First-principles data

1. N vacancy near the interface of SiO2 deposited on the polar faces of GaN, 0.7 Å into the GaN from interface 2, the N face, (000-1), of GaN against SiO2, total charge +2, reaction: H in the N vacancy → the vacancy + H on a nearby anion: HISS (remark: one path at one site in one model; may include a change elsewhere in the stack; not checked against measurements) activation energy of the forward reaction 1.62 eV, reverse activation energy 2.11 eV, reaction energy (negative = exothermic) -0.48 eV
2. RuAl (Pm-3m), Rh on Al's site: r2SCAN meta-GGA (remark: not checked against measurements) Rh impurity formation energy, referenced to bulk Rh and bulk Al 2.31 eV
3. Ni2Si (Pnma), V migration by the vacancy mechanism, on Ni's site, paired with a vacancy of Ni, axes b < a < c: r2SCAN meta-GGA QTAIM charge of V in the ground-state configuration 1.07 e, μ(V) in the lowest-energy state 1.50 μ_B, ΔV_rel (ground state) -0.1 Å3, minimum V-Si distance in the ground state 2.47 Å, minimum V-Ni distance in the ground state 2.57 Å
4. As2Se3 glass, one CO molecule: transition-state theory on rev-vdW-DF2 on r2SCAN+rVV10 geometries (remark: not checked against measurements; a learned potential made the glass; uncertain by an order of magnitude or more; a real film may be far more permeable; in some cells a lower path may be missing, or one of the path's saddles is unconfirmed, so the barrier may be too low) log10 of the permeability coefficient in mol/(m·s·Pa) at infinite dilution and 25 °C, median over 5 simulation cells -27.7, log10 of the permeability coefficient in mol/(m·s·Pa) at infinite dilution and 200 °C, median over 5 simulation cells -23.1, log10 of the permeability coefficient in mol/(m·s·Pa) at infinite dilution and 400 °C, median over 5 simulation cells -20.7
5. α-Al2O3(0001) hydroxylated to 15.3 bridging OH/nm², reaction O-H* + Nb(OEt)5 → O-Nb(OEt)4* + EtOH (first ligand exchange), 1.37 nm² supercell: r2SCAN+rVV10 (remark: not checked against measurements) E(pre-reaction complex) − E(surface) − E(gas-phase reactant) -2.02 eV, energy of reaction ΔE_r (reactants and products both separated) -0.40 eV, reaction energy at the best site found, after byproduct desorption and relative to the separated reactants -1.24 eV, energy of the adsorbed products relative to the separated reactants, prior to desorption -1.99 eV, energy change on desorption of the product molecule (adsorbed → gas) 1.59 eV
6. 4H-carborundum (P6_3mc), complex formed by an Al substitutional on Si and a C-on-Si antisite, 4H polytype, charge 0, spin 1/2, on the quasi-cubic site of Si and the quasi-cubic site of Si, about C1 symmetry, nucleus: Si with 4 C at 1.87 to 1.94 Å, 1.94 Å from the atom with the most spin: r2SCAN on HSE06 geometries site spin magnetisation (Voronoi-cell integration) 0.004 electrons
7. N on Si's site with added H near the interface of Si3N4 on Si(001), 2.1 Å into the Si from interface 1: HSE06 hybrid DFT (remark: one site in one model) net spin moment of the cell at charge +1 1 μ_B, maximum on-site spin moment from Hirshfeld partitioning, on Si, charge state +1 0.49 μ_B
8. a-InGaZnO (In:Ga:Zn = 4:1:1), Zn atom (bonded to 4 O; 3.51 Å from the defect) at an O vacancy holding one H (charge -1; as H on metal; the missing O was bonded to 2 In, 1 Ga and 1 Zn; nearest metals Zn at 2.0 Å, In at 2.2 Å, In at 2.3 Å, Ga at 2.5 Å and Ga at 3.3 Å): r2SCAN meta-GGA (remark: not checked against measurements; a learned potential made the glass; it may ionize in a larger cell; metals trap two of the electrons, and in HSE06 such forms are almost never as stable as charge +1; without the cell's charged background, about 0.2 eV higher per unit of positive charge; with the core hole its sign may differ) Zn 1s BE shift (initial state only) vs. mean Zn BE of the defect-free film -0.32 eV, initial-state ΔBE(Zn 1s) vs. the same atom without the defect -0.01 eV
9. tungsten substituted on a Si site at the CSL interface between C54-type TiSi2(001) and bcc Ta(110), interface of 6:15 surface cells with one solute atom in each 1.18 nm², lattices rotated 10.7° relative to each other, Ta strain components 1.6% and 0.2%, shortest cell edge a and longest c: r2SCAN meta-GGA (remark: not checked against measurements; an idealized interface, with no sites tried inside the Ta; the conductor would break within itself first) surface segregation energy of the solute from a substitutional site in bulk TiSi2 to the Ta fracture surface, negative when segregation is favorable 0.04 eV
10. a-InGaZnO (In:Ga:Zn = 10:1:1), 60 In atoms, no defects, quench #6: r2SCAN meta-GGA (remark: not checked against measurements; a learned potential made the glass) In 1s XPS binding energy shift from the all-In average (initial-state approximation, mean of the 25 sites coordinated to 5 O) 0.10 eV, In 1s XPS binding energy shift from the all-In average (initial-state approximation, mean of the 32 sites coordinated to 6 O) -0.12 eV
11. monoclinic zirconium oxide, complex formed by a Cl substitutional on O and an Y substitutional on Zr, charge -1, spin 1/2, on the O site with 3 Zr at a mean 2.09 Å, about C1 symmetry, nucleus: Zr with 7 O at 2.00 to 2.34 Å, 3.29 Å from the atom with the most spin: DD-PBE0 on HSE06 geometries (remark: hardly checked against measurements for such a metal; the orbital term is left out, and may be large; the isotropic part lacks core polarization) ⁹¹Zr dipolar hyperfine term T (A∥ = a_iso + 2T) -0.54 MHz
12. product complex of the gas-phase ligand exchange Rh(acac)(cod) + AlCl3 → Rh(cod)Cl + Al(acac)Cl2, singlet; acac: acetylacetonate, cod: 1,5-cyclooctadiene: PW6B95-D3(BJ)//ωB97X-D3(BJ) (remark: not checked against measurements) ΔH(298 K) relative to separated reactants -206.7 kJ mol⁻¹
13. CH3OH* → CH3O* + H* on EtCp-precovered Ir(211) (1.6 EtCp/nm²), surface cell area 1.82 nm²: harmonic transition-state theory on r2SCAN+rVV10//rev-vdW-DF2 (remark: the same calculation in rev-vdW-DF2 missed its lab check on clean surfaces' barriers) log10(k_f/s⁻¹) at 200 °C 9.9, log10(k_f/s⁻¹) at 300 °C 10.4, log10(k_f/s⁻¹) at 400 °C 10.8, 300 °C reverse rate constant per site at unit coverages, log10(k/s⁻¹) 1.6
14. TaN(100) (cubic, clean, distorted), Si atom (bonded to 4 F, and to N and Ta of the surface) of intact adsorbed SiF4, surface coverage 0.65 nm⁻²: r2SCAN ΔSCF on r2SCAN+rVV10 geometries (remark: its lab check passed, but had no case like this; the thin slab distorts; the surface is metastable, as it has a lower form; partly dissociated, with a bond stretched by over 18%; the slab is probably too thin, so it may be 0.4 eV off) E_B(Si 2p3/2) (E_F = 0, calibrated to one experimental line) 102.65 eV
15. In2O3 in the amorphous phase, O atom (bonded to 4 In; 3.61 Å from the defect) at interstitial H (charge -1; as H on metal; nearest metals In at 1.7 Å, In at 3.1 Å, In at 3.1 Å, In at 3.2 Å and In at 3.5 Å): LAK on r2SCAN geometries (remark: such values missed their lab check; a learned potential made the glass; usually not the lowest form at this charge; includes a lasting rearrangement of the glass; the sign means little, as η is near 1) C_Q (e²qQ/h) of ¹⁷O 1.93 MHz
16. HfO2 on Ge(001), O atom (bonded to 2 Hf at 1.94 to 1.98 Å with an angle of 165°; 3.3 Å from the defect's centre; 2.3 Å into the amorphous HfO2 from the interface) at a Ge dangling bond (backed by two Ge and one O) with added F (charge 0; 0.2 Å into the amorphous HfO2 from the interface) in a stack: r2SCAN ΔSCF on HSE06 geometries (remark: atoms' shifts narrowly missed their lab check; one small model of the interface) O 1s core-level shift (CLS) referenced to the same atom in the defect-free cell -0.20 eV
17. atomic silicon overlayer on the rhodium (100) surface, surface cell area 1.16 nm²: r2SCAN+rVV10//rev-vdW-DF2 average formation energy per adsorbed species at 0.9 per square nanometre, relative to SiH4 and H2 in the gas phase -2.42 eV, average formation energy per adsorbed species at 2.6 per square nanometre, relative to SiH4 and H2 in the gas phase -2.41 eV, average formation energy per adsorbed species at 5.2 per square nanometre, relative to SiH4 and H2 in the gas phase -2.32 eV, average formation energy per adsorbed species at 7.7 per square nanometre, relative to SiH4 and H2 in the gas phase -2.09 eV, average formation energy per adsorbed species at 13.8 per square nanometre, relative to SiH4 and H2 in the gas phase -1.42 eV, average formation energy per adsorbed species at 17.2 per square nanometre, relative to SiH4 and H2 in the gas phase -1.21 eV
18. gallium(III) phosphide (F-43m), recoiling P atom, 4 Ga nearest neighbours, 144-atom supercell at 0 K, initial velocity ~3° from [100] and 52° from the vector to one of those neighbours, aimed to miss the Ga atom 4.2 Å ahead by 1.8 Å: r2SCAN molecular dynamics (remark: not checked against measurements; from the kinematics of one head-on collision with a free atom) threshold Xe ion energy for any lasting displacement damage 20.2 eV, threshold electron energy for any lasting knock-on damage 153 keV
19. reaction AlBr* + H* → Al* + HBr* on Al-terminated D023-ZrAl3(110): harmonic transition-state theory on optB88-vdW//rev-vdW-DF2 (remark: the same calculation in rev-vdW-DF2 missed its lab check on barriers; the path's real top is probably higher; only an estimate, as no saddle converged) common logarithm of the rate constant of the forward reaction in s⁻¹ per site, at 200 °C and unit coverages -3.9, common logarithm of the rate constant of the forward reaction in s⁻¹ per site, at 300 °C and unit coverages -0.7, common logarithm of the rate constant of the forward reaction in s⁻¹ per site, at 400 °C and unit coverages 1.5, 300 °C reverse rate constant per site at unit coverages, log10(k/s⁻¹) 12.0
20. Pca2_1 Hf0.5Zr0.5O2:(Gd,Ge) with 6.25% Gd and 3.12% Ge on the cation sublattice and 1.56% charge-compensating V_O on the O sublattice, zero stress, one Zr15Hf14Gd2GeO63 special quasirandom structure (SQS): GGA-PBEsol average clamped static dielectric constant 26.2, static dielectric constant along the long a axis at fixed strain 22.0, low-frequency dielectric constant along [010], clamped cell 27.6, ε_c at fixed strain (static, polar axis) 29.0
21. a-InGaZnO (In:Ga:Zn = 3:1:2), O atom (bonded to 2 In and 1 Ga; 2.68 Å from the defect) at an O vacancy with one H 2.0 Å away (charge -1; as H on metal; the missing O was bonded to 3 In; the metals nearest to the vacant site are In at 1.7 Å, In at 1.7 Å, In at 2.2 Å, Ga at 3.6 Å and Ga at 3.6 Å): r2SCAN meta-GGA (remark: such values missed their lab check; a learned potential made the glass; metals trap two of the electrons, and in HSE06 such forms are almost never as stable as charge +1) C_Q (e²qQ/h) of ¹⁷O 4.35 MHz, asymmetry parameter η of the electric field gradient tensor 0.81
22. C dangling bond back-bonded to three Si atoms near the interface of SiO2 on the polar (0001) and (000-1) faces of 4H-SiC, 0.8 Å into the 4H-SiC from interface 2, the C face, (000-1), of 4H-SiC against SiO2, total charge 0, reaction: C• + NH3 → C-NH2 + H: r2SCAN+rVV10 + transition-state theory with a kT/h prefactor (remark: one path at one site in one model; not checked against measurements) lg(k_f/s⁻¹), ZPE-corrected, at 125 °C -7.4, lg(k_f/s⁻¹), ZPE-corrected, at 400 °C 1.1, log10 k_r (s⁻¹, ZPE-corrected, T = 125 °C) 3.1, log10 k_r (s⁻¹, ZPE-corrected, T = 400 °C) 7.4
23. a-InGaZnO (In:Ga:Zn = 2:1:2), O atom (bonded to 2 In and 2 Ga; 3.41 Å from the defect) at interstitial H (charge +1; as a hydroxyl; nearest metals Zn at 2.5 Å, Zn at 2.5 Å, Ga at 2.5 Å, In at 2.7 Å and In at 3.2 Å): r2SCAN meta-GGA (remark: such values missed their lab check; a learned potential made the glass) C_Q (e²qQ/h) of ¹⁷O 1.81 MHz, asymmetry parameter η of the electric field gradient tensor 0.64
24. surface-fluorinated monoclinic HfO2(-111) (F coverage: 18.3 atoms/nm²), reaction HfCl3* + F* + SiCl4(g) → HfCl4* + SiFCl3(g) at a top Hf atom (originally bonded to 6 F; already out on the surface, 6.3 Å from its lattice site), on a reconstructed surface, cell area 1.31 nm²: rev-vdW-DF2//r2SCAN+rVV10 (remark: not checked against measurements; a state may be metastable; includes a rearrangement of the surface; the surface has many rebuilt forms, and lower ones may exist; the surface is metastable, as it has a lower form) energy of reaction for ligand uptake 0.10 eV